- Cs$_2$BaCd$_2$Se$_4$ [C2/m], +3.6% axial strain in the [100] direction: DFT-PBEsol frequency of the lowest Γ-point optical mode (negative values denote imaginary frequencies) 32.44 1/cm, mean clamped-ion dielectric constant 5.129, long-wavelength refractive index n$_∞$ averaged over polarisation directions 2.265
- Ag$_2$HgI$_4$ (silver tetraiodomercurate) [P$\bar{4}$2m]: DFT (r2SCAN) frequency of the lowest Γ-point optical mode (negative values denote imaginary frequencies) 22.63 1/cm, mean clamped-ion dielectric constant 4.973, long-wavelength refractive index n$_∞$ averaged over polarisation directions 2.230
- Nb$_3$IrNi$_2$ [P4/mmm]: DFT-PBEsol frequency of the lowest Γ-point optical mode (negative values denote imaginary frequencies) 81.96 1/cm
- Mg$_5$ZnS$_2$Te$_4$ [P3m1], -1.2% biaxial strain parallel to (0001): DFT (r2SCAN) frequency of the lowest Γ-point optical mode (negative values denote imaginary frequencies) 23.87 1/cm
- K2BiO3F [I4mm]: DFT-PBEsol frequency of the lowest Γ-point optical mode (negative values denote imaginary frequencies) 97.17 1/cm
- WMoSi [Pmmn]: DFT-PBEsol frequency of the lowest Γ-point optical mode (negative values denote imaginary frequencies) 124.8 1/cm, e-ph coupling constant 0.405, electron MFP at room temperature 7.443 nm
- Ca$_5$NbO$_6$ [C2/m], +2.4% axial strain in the [100] direction: DFT (r2SCAN) frequency of the lowest Γ-point optical mode (negative values denote imaginary frequencies) 87.29 1/cm
- MgCdZn$_2$O$_4$ [P$\bar{4}$2m]: PET-MAD-S 1.6+D3(BJ) (machine-learned potential) frequency of the lowest Γ-point optical mode (negative values denote imaginary frequencies) 110.0 1/cm, directionally averaged lattice thermal conductivity κ$_L$ at room temperature 18.83 W/m-K, lattice thermal conductivity perpendicular to the c axis at room temperature 19.28 W/m-K, κ$_{ph}$ ∥ c at room temperature 17.91 W/m-K, directionally averaged lattice thermal conductivity at room temperature without isotope scattering 20.09 W/m-K
- Rb$_2$AgRhH$_6$ [P$\bar{3}$m1]: DFT-PBEsol frequency of the lowest Γ-point optical mode (negative values denote imaginary frequencies) 11.88 1/cm, mean clamped-ion dielectric constant 3.786, long-wavelength refractive index n$_∞$ averaged over polarisation directions 1.946, birefringence (n$_e$ − n$_o$) 0.477
- TlNbOBr$_4$ [C2], at 3 gigapascals: rVV10 frequency of the lowest Γ-point optical mode (negative values denote imaginary frequencies) 35.46 1/cm
- NaRbKAs [F-43m]: PET-MAD-S 1.6 (machine-learned potential) frequency of the lowest Γ-point optical mode (negative values denote imaginary frequencies) -47.78 1/cm
- ZrTaAlC [P63mc]: PET-OMat-S (machine-learned potential) frequency of the lowest Γ-point optical mode (negative values denote imaginary frequencies) 59.64 1/cm